phonons alone in PBEsol, at 300 K gives RhPd (R-3m) a mean free path of electrons at 300 K of 5.3 nm. Meep, on r²SCAN+rVV10 predicts that Sc₃SiTe₂ (C2/m) has a wire-grid extinction ratio at 365 nm of 23.0 dB and a wire-grid transmittance at 365 nm of 67 %.